First-principles data

When antiperovskite MgCNi$_{3}$ is calculated with MACE-MPA-0 (machine-learned potential), the lowest ω$_{opt}$(Γ) (< 0 if imaginary) is 119.2 cm^-1.
When W2Mo2S5Se3 (P3m1) (+3.6% biaxial strain in the (0001) plane) is calculated with PET-MAD-S 1.6+D3(BJ) (machine-learned potential), the lowest ω$_{opt}$(Γ) (< 0 if imaginary) is 12.28 cm^-1.
We ran vdW-DF2 on gamma-InSe (R3m, No. 160) (at 1.5 GPa) and found that its lowest ω$_{opt}$(Γ) (< 0 if imaginary) is 36.49 cm^-1.
When Zn$_{2}$Hg$_{2}$SeTe$_{3}$ (Pmm2, No. 25) is calculated with Stillinger-Weber (force field), the lowest ω$_{opt}$(Γ) (< 0 if imaginary) is 42.94 cm^-1.